Computed values

At the revPBE level, a neutral S vacancy (next to 4 Sc and 1 V) in tetragonal ScVSi₂S₂ (space group P4mm) (24-atom cell, from the pure elements) (remark: doubtful: it includes the strain energy of another functional's geometry) shows a formation enthalpy of 2.44 eV.